Formula & Case & Method & Remark & Result \\
\hline
gaseous MoH2Cl2 & name: dichlorodihydridomolybdenum & binary-encounter-Bethe (BEB) theory on G0W0 levels//ωB97X-D3(BJ) & not checked against measurements & total electron-impact ionization cross section at 10 eV 0.0625 Å²; total electron-impact ionization cross section at 12 eV 0.298 Å²; total electron-impact ionization cross section at 15 eV 2.06 Å²; total electron-impact ionization cross section at 20 eV 5.40 Å²; total electron-impact ionization cross section at 30 eV 9.47 Å²; total electron-impact ionization cross section at 50 eV 12.4 Å² \\
gaseous IrCl & name: iridium monochloride & binary-encounter-Bethe (BEB) theory on Hartree-Fock orbitals with an ωB97M-V threshold & not checked against measurements; its ionization threshold is unsure & total electron-impact ionization cross section at 10 eV 0.0788 Å² \\
gaseous PhCN & name: benzonitrile & binary-encounter-Bethe (BEB) theory on G0W0 levels//ωB97X-D3(BJ) & not checked against measurements & total electron-impact ionization cross section at 10 eV 0.0184 Å²; total electron-impact ionization cross section at 12 eV 0.561 Å²; total electron-impact ionization cross section at 15 eV 2.05 Å²; total electron-impact ionization cross section at 20 eV 5.42 Å²; total electron-impact ionization cross section at 30 eV 10.6 Å²; total electron-impact ionization cross section at 50 eV 15.1 Å² \\
gaseous SiCl3(StBu) & name: (tert-butanethiolato)trichlorosilane & binary-encounter-Bethe (BEB) theory on G0W0 levels//ωB97X-D3(BJ) & not checked against measurements & total electron-impact ionization cross section at 10 eV 0.0581 Å²; total electron-impact ionization cross section at 12 eV 0.593 Å²; total electron-impact ionization cross section at 15 eV 3.65 Å²; total electron-impact ionization cross section at 20 eV 10.4 Å²; total electron-impact ionization cross section at 30 eV 19.7 Å²; total electron-impact ionization cross section at 50 eV 26.9 Å² \\
gaseous Fe(CO)3(PF3) & name: tricarbonyl(trifluorophosphine)iron & binary-encounter-Bethe (BEB) theory on G0W0 levels//ωB97X-D3(BJ) & not checked against measurements; a ground state's spin is unsure & total electron-impact ionization cross section at 10 eV 0.354 Å²; total electron-impact ionization cross section at 12 eV 0.869 Å²; total electron-impact ionization cross section at 15 eV 1.64 Å²; total electron-impact ionization cross section at 20 eV 4.28 Å²; total electron-impact ionization cross section at 30 eV 9.90 Å²; total electron-impact ionization cross section at 50 eV 15.7 Å² \\
gaseous Mo(NtBu)F2 & name: (tert-butylimido)difluoromolybdenum & binary-encounter-Bethe (BEB) theory on G0W0 levels//ωB97X-D3(BJ) & not checked against measurements & total electron-impact ionization cross section at 10 eV 0.151 Å²; total electron-impact ionization cross section at 12 eV 0.637 Å²; total electron-impact ionization cross section at 15 eV 2.14 Å²; total electron-impact ionization cross section at 20 eV 6.47 Å²; total electron-impact ionization cross section at 30 eV 12.9 Å²; total electron-impact ionization cross section at 50 eV 18.6 Å² \\
gaseous AlMe2(iPr-amd) & name: (N,N'-diisopropylacetamidinato)dimethylaluminium & binary-encounter-Bethe (BEB) theory on G0W0 levels//ωB97X-D3(BJ) & not checked against measurements & total electron-impact ionization cross section at 10 eV 0.482 Å²; total electron-impact ionization cross section at 12 eV 1.53 Å²; total electron-impact ionization cross section at 15 eV 5.29 Å²; total electron-impact ionization cross section at 20 eV 13.7 Å²; total electron-impact ionization cross section at 30 eV 25.7 Å²; total electron-impact ionization cross section at 50 eV 35.1 Å² \\
gaseous Sb(SMe)3 & name: tris(methanethiolato)antimony & binary-encounter-Bethe (BEB) theory on Hartree-Fock orbitals with an ωB97M-V threshold & not checked against measurements & total electron-impact ionization cross section at 10 eV 0.589 Å²; total electron-impact ionization cross section at 12 eV 2.32 Å²; total electron-impact ionization cross section at 15 eV 5.52 Å²; total electron-impact ionization cross section at 20 eV 11.1 Å²; total electron-impact ionization cross section at 30 eV 18.5 Å²; total electron-impact ionization cross section at 50 eV 23.7 Å² \\
gaseous Fe(acac)3 & name: tris(acetylacetonato)iron & binary-encounter-Bethe (BEB) theory on Hartree-Fock orbitals with an ωB97M-V threshold & not checked against measurements; its ionization threshold is unsure & total electron-impact ionization cross section at 10 eV 1.15 Å²; total electron-impact ionization cross section at 12 eV 2.43 Å²; total electron-impact ionization cross section at 15 eV 5.23 Å²; total electron-impact ionization cross section at 20 eV 13.6 Å²; total electron-impact ionization cross section at 30 eV 27.6 Å²; total electron-impact ionization cross section at 50 eV 40.6 Å² \\
gaseous B(SH) & name: (sulfanyl)boron & binary-encounter-Bethe (BEB) theory on G0W0 levels//ωB97X-D3(BJ) & not checked against measurements & total electron-impact ionization cross section at 10 eV 0.113 Å²; total electron-impact ionization cross section at 12 eV 0.541 Å²; total electron-impact ionization cross section at 15 eV 1.42 Å²; total electron-impact ionization cross section at 20 eV 2.97 Å²; total electron-impact ionization cross section at 30 eV 4.89 Å²; total electron-impact ionization cross section at 50 eV 6.14 Å² \\
gaseous NiCl2(tmeda) & name: dichloro(tetramethylethylenediamine)nickel & binary-encounter-Bethe (BEB) theory on Hartree-Fock orbitals with an ωB97M-V threshold & not checked against measurements & total electron-impact ionization cross section at 10 eV 0.202 Å²; total electron-impact ionization cross section at 12 eV 1.11 Å²; total electron-impact ionization cross section at 15 eV 3.67 Å²; total electron-impact ionization cross section at 20 eV 9.24 Å²; total electron-impact ionization cross section at 30 eV 17.9 Å²; total electron-impact ionization cross section at 50 eV 25.7 Å² \\
gaseous Ti(SiMe3)Cl3 & name: trichloro(trimethylsilyl)titanium & binary-encounter-Bethe (BEB) theory on G0W0 levels//ωB97X-D3(BJ) & not checked against measurements & total electron-impact ionization cross section at 10 eV 0.142 Å²; total electron-impact ionization cross section at 12 eV 0.584 Å²; total electron-impact ionization cross section at 15 eV 3.83 Å²; total electron-impact ionization cross section at 20 eV 10.6 Å²; total electron-impact ionization cross section at 30 eV 19.3 Å²; total electron-impact ionization cross section at 50 eV 25.9 Å² \\
gaseous HfH(iPr)3 & name: hydridotriisopropylhafnium & binary-encounter-Bethe (BEB) theory on Hartree-Fock orbitals with an ωB97M-V threshold & not checked against measurements & total electron-impact ionization cross section at 10 eV 0.976 Å²; total electron-impact ionization cross section at 12 eV 2.30 Å² \\
gaseous Zn(OSiMe3) & name: (trimethylsiloxo)zinc & binary-encounter-Bethe (BEB) theory on G0W0 levels//ωB97X-D3(BJ) & not checked against measurements & total electron-impact ionization cross section at 10 eV 0.151 Å²; total electron-impact ionization cross section at 12 eV 0.844 Å²; total electron-impact ionization cross section at 15 eV 2.74 Å²; total electron-impact ionization cross section at 20 eV 6.76 Å²; total electron-impact ionization cross section at 30 eV 12.4 Å²; total electron-impact ionization cross section at 50 eV 16.9 Å² \\
gaseous SiCl3(iPr-amd) & name: trichloro(N,N'-diisopropylacetamidinato)silane & binary-encounter-Bethe (BEB) theory on G0W0 levels//ωB97X-D3(BJ) & not checked against measurements & total electron-impact ionization cross section at 10 eV 0.134 Å²; total electron-impact ionization cross section at 12 eV 1.21 Å²; total electron-impact ionization cross section at 15 eV 5.31 Å²; total electron-impact ionization cross section at 20 eV 14.3 Å²; total electron-impact ionization cross section at 30 eV 27.3 Å²; total electron-impact ionization cross section at 50 eV 37.7 Å² \\
gaseous InMe2(SiMe3) & name: dimethyl(trimethylsilyl)indium & binary-encounter-Bethe (BEB) theory on G0W0 levels//ωB97X-D3(BJ) & not checked against measurements & total electron-impact ionization cross section at 10 eV 0.582 Å²; total electron-impact ionization cross section at 12 eV 1.65 Å²; total electron-impact ionization cross section at 15 eV 4.41 Å²; total electron-impact ionization cross section at 20 eV 10.3 Å²; total electron-impact ionization cross section at 30 eV 18.2 Å²; total electron-impact ionization cross section at 50 eV 24.2 Å² \\
gaseous HfCp2Me2 & name: bis(cyclopentadienyl)dimethylhafnium & binary-encounter-Bethe (BEB) theory on G0W0 levels//ωB97X-D3(BJ) & not checked against measurements & total electron-impact ionization cross section at 10 eV 1.04 Å²; total electron-impact ionization cross section at 12 eV 3.15 Å²; total electron-impact ionization cross section at 15 eV 7.48 Å²; total electron-impact ionization cross section at 20 eV 15.4 Å²; total electron-impact ionization cross section at 30 eV 26.6 Å²; total electron-impact ionization cross section at 50 eV 35.0 Å² \\
gaseous Mg(SiH3)2 & name: bis(silyl)magnesium & binary-encounter-Bethe (BEB) theory on G0W0 levels//ωB97X-D3(BJ) & not checked against measurements & total electron-impact ionization cross section at 10 eV 0.410 Å²; total electron-impact ionization cross section at 12 eV 1.39 Å²; total electron-impact ionization cross section at 15 eV 4.12 Å²; total electron-impact ionization cross section at 20 eV 7.79 Å²; total electron-impact ionization cross section at 30 eV 11.8 Å²; total electron-impact ionization cross section at 50 eV 13.6 Å² \\
gaseous CHBr2 & name: dibromomethyl radical & binary-encounter-Bethe (BEB) theory on G0W0 levels//ωB97X-D3(BJ) & not checked against measurements & total electron-impact ionization cross section at 10 eV 0.149 Å²; total electron-impact ionization cross section at 12 eV 0.666 Å²; total electron-impact ionization cross section at 15 eV 2.29 Å²; total electron-impact ionization cross section at 20 eV 4.97 Å²; total electron-impact ionization cross section at 30 eV 8.33 Å²; total electron-impact ionization cross section at 50 eV 10.7 Å² \\
gaseous AsMe2(NHtBu) & name: (tert-butylamino)dimethylarsine & binary-encounter-Bethe (BEB) theory on G0W0 levels//ωB97X-D3(BJ) & not checked against measurements & total electron-impact ionization cross section at 10 eV 0.456 Å²; total electron-impact ionization cross section at 12 eV 1.31 Å²; total electron-impact ionization cross section at 15 eV 3.87 Å²; total electron-impact ionization cross section at 20 eV 9.70 Å²; total electron-impact ionization cross section at 30 eV 17.9 Å²; total electron-impact ionization cross section at 50 eV 24.2 Å² \\
gaseous SePhCl & name: chloro(phenyl)selenium & binary-encounter-Bethe (BEB) theory on Hartree-Fock orbitals with an ωB97M-V threshold & not checked against measurements & total electron-impact ionization cross section at 10 eV 0.422 Å²; total electron-impact ionization cross section at 12 eV 1.57 Å²; total electron-impact ionization cross section at 15 eV 3.73 Å²; total electron-impact ionization cross section at 20 eV 7.91 Å²; total electron-impact ionization cross section at 30 eV 13.8 Å²; total electron-impact ionization cross section at 50 eV 18.6 Å² \\
gaseous RhBr(CO) & name: bromo(carbonyl)rhodium & binary-encounter-Bethe (BEB) theory on Hartree-Fock orbitals with an ωB97M-V threshold & not checked against measurements & total electron-impact ionization cross section at 10 eV 0.201 Å²; total electron-impact ionization cross section at 12 eV 1.09 Å² \\
gaseous FeI2(CO)3 & name: tricarbonyldiiodoiron & binary-encounter-Bethe (BEB) theory on G0W0 levels//ωB97X-D3(BJ) & not checked against measurements; a ground state's spin is unsure & total electron-impact ionization cross section at 10 eV 0.535 Å²; total electron-impact ionization cross section at 12 eV 2.51 Å²; total electron-impact ionization cross section at 15 eV 5.43 Å²; total electron-impact ionization cross section at 20 eV 9.67 Å²; total electron-impact ionization cross section at 30 eV 16.3 Å²; total electron-impact ionization cross section at 50 eV 21.4 Å² \\
gaseous thiophene & - & binary-encounter-Bethe (BEB) theory on G0W0 levels//ωB97X-D3(BJ) & not checked against measurements & total electron-impact ionization cross section at 10 eV 0.280 Å²; total electron-impact ionization cross section at 12 eV 0.999 Å²; total electron-impact ionization cross section at 15 eV 2.52 Å²; total electron-impact ionization cross section at 20 eV 5.37 Å²; total electron-impact ionization cross section at 30 eV 9.48 Å²; total electron-impact ionization cross section at 50 eV 12.6 Å² \\
gaseous Pt(CO)2(SMe2) & name: dicarbonyl(dimethyl sulfide)platinum & binary-encounter-Bethe (BEB) theory on G0W0 levels//ωB97X-D3(BJ) & not checked against measurements & total electron-impact ionization cross section at 10 eV 0.875 Å²; total electron-impact ionization cross section at 12 eV 2.31 Å²; total electron-impact ionization cross section at 15 eV 4.54 Å²; total electron-impact ionization cross section at 20 eV 9.49 Å²; total electron-impact ionization cross section at 30 eV 16.7 Å²; total electron-impact ionization cross section at 50 eV 22.6 Å² \\
gaseous RuCpCl & name: chloro(cyclopentadienyl)ruthenium & binary-encounter-Bethe (BEB) theory on G0W0 levels//ωB97X-D3(BJ) & not checked against measurements & total electron-impact ionization cross section at 10 eV 0.757 Å²; total electron-impact ionization cross section at 12 eV 2.19 Å²; total electron-impact ionization cross section at 15 eV 4.98 Å²; total electron-impact ionization cross section at 20 eV 9.65 Å²; total electron-impact ionization cross section at 30 eV 16.1 Å²; total electron-impact ionization cross section at 50 eV 21.0 Å² \\
gaseous IrHF & name: fluorohydridoiridium & binary-encounter-Bethe (BEB) theory on Hartree-Fock orbitals with an ωB97M-V threshold & not checked against measurements; a ground state's spin is unsure & total electron-impact ionization cross section at 10 eV 0.0399 Å²; total electron-impact ionization cross section at 12 eV 0.301 Å²; total electron-impact ionization cross section at 15 eV 1.11 Å² \\
gaseous WF2Cl & name: chlorodifluorotungsten & binary-encounter-Bethe (BEB) theory on G0W0 levels//ωB97X-D3(BJ) & not checked against measurements & total electron-impact ionization cross section at 10 eV 0.146 Å²; total electron-impact ionization cross section at 12 eV 0.528 Å²; total electron-impact ionization cross section at 15 eV 1.47 Å²; total electron-impact ionization cross section at 20 eV 3.73 Å²; total electron-impact ionization cross section at 30 eV 6.97 Å²; total electron-impact ionization cross section at 50 eV 9.74 Å² \\
gaseous Ga(OiPr) & name: isopropoxogallium & binary-encounter-Bethe (BEB) theory on G0W0 levels//ωB97X-D3(BJ) & not checked against measurements & total electron-impact ionization cross section at 10 eV 0.124 Å²; total electron-impact ionization cross section at 12 eV 0.725 Å²; total electron-impact ionization cross section at 15 eV 2.11 Å²; total electron-impact ionization cross section at 20 eV 5.12 Å²; total electron-impact ionization cross section at 30 eV 9.36 Å²; total electron-impact ionization cross section at 50 eV 12.9 Å² \\